With PBEsol, we obtain for Ta transport along the (10-12)/[1-210] symmetric tilt grain boundary in hexagonal close-packed Ru (remark: the same calculation in r2SCAN missed its lab check) an energy of the segregated solute minus that at its most stable site in bulk Ru of -0.56 eV.